DFT results

crystal & system & method & remark & share of the named motion in the band [%] \\
\hline
hydroxylated monoclinic HfO$_{2}$(001) slab carrying 7.6 bridging OH groups per square nanometer & band of the antisymmetric Hf-O stretch of OH bonded to two Hf (one mode per cell) at the reacting site after the step O-H* + O-MoO2Cl* → (O)2MoO2* + HCl (earlier: MoO2Cl2 binds at O-H and loses Cl as HCl), supercell cross-section 1.1 nm² & r2SCAN+rVV10 & the product may have lower forms; less sure, as it couples to atoms that were held & 79 \\
OH-terminated α-cristobalite SiO$_{2}$(101) with 4.9 single Si-OH groups per nm² & band of the Hf-Cl stretch of Cl bonded to Hf (one mode per cell) at the reacting site after the step La-O-H* + HfCl4 → La-O-HfCl3* + HCl (earlier: LaCp3 binds at O-H and loses Cp as CpH, then H2O replaces the grafted group's Cp with OH, releasing CpH (twice)), supercell cross-section 1.6 nm² & r2SCAN+rVV10 & the product may have lower forms; less sure, as it couples to atoms that were held & 72 \\
bare Ru(0001) surface & band of the skeletal bend at C bonded to two C and O (mixed with the rock of CH3 bonded to C; the 2nd highest in wavenumber of 4 such; 2 modes per cell) at the reacting site after the step Cu(acac)2 → Cu(acac)* + acac*, supercell cross-section 1.0 nm² & r2SCAN+rVV10 & the product may have lower forms & 48 \\
Si(100)-2×1 saturated with one OH and one H per dimer (OH groups aligned on one side of the row) & band of the bend of OH bonded to Si (mixed with the Si-O stretch of OH bonded to Si; motion of the slab's own bonds; one mode per cell) at the reacting site after the step O-H* + HfCl4 → O-HfCl3* + HCl, supercell cross-section 1.2 nm² & r2SCAN+rVV10 & the product may have lower forms & 52 \\
hydroxylated α-Al2O3(0001), with 15.3 bridging OH per nm² & band of the rock of CH2 bonded to C and Ru (mixed with the bend of OH bonded to two Al; twist of CH2 bonded to C and Ru; the 3rd highest in wavenumber of 3 such; one mode per cell) at the reacting site after the step Ru(dmbd)(CO)3 → Ru(dmbd)(CO)2* + CO (dmbd = 2,3-dimethylbutadiene), 1.4 nm² cell & r2SCAN+rVV10 & the product may have lower forms & 29 \\
bare W(110) surface & band of the bend of CH bonded to two C and three W (mixed with the skeletal bend at CH bonded to two C and three W; bend of CH bonded to two C and two W; the 3rd highest in wavenumber of 3 such; one mode per cell) at the reacting site after the step RuCp2 → Ru(C5H5)* + C5H5*, supercell cross-section 1.1 nm² & r2SCAN+rVV10 & the product may have lower forms & 31 \\
bare Ir(111) surface & band of the bend of CH bonded to two C and Pt (mixed with the C-C stretch of CH bonded to two C and Pt; the highest in wavenumber of 4 such; one mode per cell) at the reacting site after the step Pt(MeCp)Me3 → C9H15Pt* + H* (Pt(MeCp)Me3 dissociates at a C-H bond of the ring's methyl), supercell cross-section 1.0 nm² & r2SCAN+rVV10 & the product may have lower forms & 63 \\
bare Mo(110) surface & band of the skeletal bend at C bonded to three C and Ru (the 2nd highest in wavenumber of 3 such; 2 modes per cell) at the reacting site after the step Ru(dmbd)(CO)3 → Ru(dmbd)(CO)2* + CO* (dmbd = 2,3-dimethylbutadiene), supercell cross-section 1.1 nm² & r2SCAN+rVV10 & the product may have lower forms & 34 \\
β-Si3N4(0001) with 6.0 NH2 and 6.0 NH per nm² & band of the torsion of CH3 bonded to C (mixed with the rock of CH3 bonded to C; skeletal bend at Ru bonded to six C and N; one mode per cell) at the reacting site after the step Ru(dmbd)(CO)3 → Ru(dmbd)(CO)2* + CO (dmbd = 2,3-dimethylbutadiene), 1.5 nm² cell & r2SCAN+rVV10 & the product may have lower forms & 43 \\